First-principles data

According to r²SCAN+D3(BJ), La3LuAu4O4 (space group I4mm) has a ΔE_f of -2.4 eV atom⁻¹.
At the r²SCAN+SOC level, Ca4La4IrRu (space group I4/mmm) shows a cell volume per atom of 37 Å³/atom.
As measured, SrF2 (Fm-3m) has a shear modulus of 34.91 GPa (fluorite, 295 K, Hill average of single-crystal constants, ultrasonic pulse), a Young's modulus of 88 GPa (298 K), a C11 of 123.5 GPa (fluorite, single crystal, 300 K, ultrasonic), a C12 of 44 GPa (single crystal), a C44 of 31.7 GPa (single crystal) and a Poisson's ratio of 0.289 (fluorite, 300 K, Hill average of single-crystal constants, ultrasonic pulse). At the r²SCAN level, fluorite-type SrF2 shows an arithmetic mean of the Voigt and Reuss shear moduli of 35.61 GPa, a modulus of elasticity (Hill average) of 92.28 GPa, an elastic constant C11 of 127.8 GPa, an elastic constant C12 of 49.03 GPa, an elastic constant C44 of 33.30 GPa and a Poisson's ratio (Voigt–Reuss–Hill average) of 0.296.
At the PBEsol level, Na4GaCl5 (space group C2/m) shows a ΔE_f of -1.6 eV atom⁻¹.
At the SCAN+rVV10 level, Sr2NbO4 (space group I4/mmm) shows a DOS within ~0.2 eV of E_F of 0.409 states/eV per atom.
According to HISS, CdRh2Zn (space group Fm-3m) has a cell volume per atom of 15 Å³/atom.
According to RPA@r²SCAN, ZrPd2Ga (space group Fm-3m) has a ΔE_f of -0.8 eV atom⁻¹.
At the PBEsol level, MgPb3Ga4O10 (space group P1) shows a cell volume per atom of 15 Å³/atom.
At the PBEsol level, PtNiGe2Si2 (space group R-3m) shows a DOS within ~0.2 eV of E_F of 0.336 states/eV per atom.
According to r²SCAN+D3(BJ), SiBr2Cl (space group C2/m) (P = 1 GPa) has a lowest optical phonon frequency at Γ (imaginary shown as negative) of 28.95 cm-1.
At the PBEsol level, Ge2Pb7C (space group R3m) shows a DOS within ~0.2 eV of E_F of 0.270 states/eV per atom.
At the PBEsol level, CaNiZn4 (space group P-6m2) shows a cell volume per atom of 16 Å³/atom.
At the PBEsol+U level, CaAg3Ga (space group I4mm) (on the lattice of BaAg3Ga) shows a DOS within ~0.2 eV of E_F of 0.451 states/eV per atom.
At the PBEsol level, Pb4SSe2Te (space group R3m) (P = 3 GPa) shows a cell volume per atom of 27 Å³/atom.
In the lab, unstrained ZnIn2S4 (R3m) shows a band gap of 2.86 eV (300 K, direct, allowed, optical). At the rVV10 level, rhombohedral ZnIn2S4 ((0001) plane strained biaxially by +1%) (remark: doubtful: the gap is so narrow that the bands may be crossed or inverted) shows a theoretical band-gap energy of 0.1 eV.
According to PBEsol, AgCuGa2TeS3 (space group Cm) has a cell volume per atom of 21 Å³/atom.
At the r²SCAN+D3(BJ) level, Lu2Hf2O7 pyrochlore shows a ΔE_f of -3.8 eV atom⁻¹.
At the HSE06 level, D022 NbPd3 (space group I4/mmm) (-0.5% biaxial strain in the (110) plane) shows a DOS within ~0.2 eV of E_F of 0.333 states/eV per atom, a mean Fermi speed of 5.971 10⁵ m/s, a strain energy per atom of 0.931 meV/atom and a direction-averaged in-plane stress σ_ip (positive for tension) of -2.009 GPa.
According to r²SCAN, Ta2Nb3VC3 (space group P3m1) has a bulk resistivity at room temperature of 27 μΩ·cm.
According to r²SCAN, In4S4TeSe (space group Imm2) (+1.5% shear deformation between [010] and [001]) has a lowest optical phonon frequency at Γ (imaginary shown as negative) of 35.62 cm-1, a mean electronic dielectric constant ε_∞ of 4.967 and a long-wavelength refractive index n_∞ averaged over polarisation directions of 2.229.
At the PBEsol level, WPd4 (space group I4/m) shows an elastic constant C33 of 334.2 GPa, an elastic constant C44 of 133.5 GPa, a polarization-averaged intraband plasma energy of 3.918 eV, an unscreened plasma energy in the basal plane of 3.778 eV, an unscreened plasma frequency along c of 4.184 eV and a (ρλ)_avg over directions of 11.43 10⁻¹⁶ Ω m².
According to SCAN, TaRhCu2 (space group I4/mmm) has a theoretical band-gap energy of 0.0 eV.
At the r²SCAN level, In2Te5 (space group I4/m) ((001) plane strained biaxially by -1.5%) shows a strain perpendicular to the (001) plane of 0.445 %.
According to HSE06, YRu2Ge2 (space group I4/mmm) (remark: without LO-TO splitting) has a top zone-centre optical mode of 306 cm-1.
According to MACE-MPA-0 (machine-learned potential), Sn2Pb2SSe3 (space group R3m) has a B_0 of 45 GPa.
At the HSE06 level, HfSnSe4 (space group Cmmm) (remark: doubtful: it includes the strain energy of another functional's geometry) shows a ΔE_f of -0.8 eV atom⁻¹.
According to PET-OMAD-S (machine-learned potential), HgPb3S3Se (space group Pmmm) has an arithmetic mean of the Voigt and Reuss shear moduli of 19.69 GPa, a modulus of elasticity (Hill average) of 52.90 GPa, a Poisson's ratio (Voigt–Reuss–Hill average) of 0.344, a polycrystalline P-wave velocity of 3.159 km/s, an isotropic aggregate V_S of 1.542 km/s and an elastic-constant Debye temperature T_D of 176.4 K.
At the r²SCAN level, MgRhF6 (space group R-3) shows a lowest optical phonon frequency at Γ (imaginary shown as negative) of 134.8 cm-1.
At the HSE06 level, CaAgInSe3 (space group Cm) shows a theoretical minimum vertical band gap of 1.320 eV.
According to r²SCAN, Ca3Ag2Ga (space group P4/mmm) (remark: without LO-TO splitting) has a top zone-centre optical mode of 175 cm-1.
According to PBEsol, B5P2As2Sb (space group Imm2) has a lowest optical phonon frequency at Γ (imaginary shown as negative) of 129.5 cm-1, a κ_l,avg (300 K) of 140.4 W/m-K and a mean phonon thermal conductivity κ_ph at room temperature, excluding phonon-isotope scattering of 154.7 W/m-K.
At the r²SCAN level, ScZrSi2P2 (space group P4mm) (same cell size and shape as ScZrSi2As2) shows an average nearest-neighbor distance of 2.624 Å and an average of the 9 shortest interatomic distances from the P site of 2.986 Å.